We ran HSE06 (partly with r²SCAN force constants) + T-matrix on vanadium substituting for C in 4H-silicon carbide (P6<sub>3</sub>mc) (4H polytype, quasi-cubic (k) C site, charge +3, V relaxed off the site, like an interstitial beside a vacancy) (remark: not checked against measurements; the defect's scattering is probably a little low; a weak resonance can come from the cell's size; from a small supercell, whose images affect the defect strongly) and found that its resonance frequency for phonon scattering is 4.3 THz.